First-principles data

bulk α (corundum, R-3c) Ga2O3
functional: r²SCAN on r²SCAN+rVV10 geometries
remark: not checked against measurements
energy with respect to the bulk β phase (space group C2/m): 28.6 meV per cation